Simulation summary

Compound, Case, Theory, Remark, Hf 4f7/2 core-level shift with respect to the substrate line [eV]
bare monoclinic HfO2(001), "surface Hf atom (bonded to 5 O, and to Cl of the adsorbate; 0.8 Å below the adsorbate-free surface's top heavy atom; Hf-O 1.98 to 2.53 Å, Hf-adsorbate Cl 2.57 Å) beside reacted BCl3 (split into BCl2 (on Hf and O) and Cl (on Hf)), coverage 0.95 per nm²", HSE06 ΔSCF on r²SCAN+rVV10 geometries, "its lab check passed, but had no case like this; the surface is metastable, as it has a lower form; other products may be lower; less sure for a transition metal in a compound", -0.12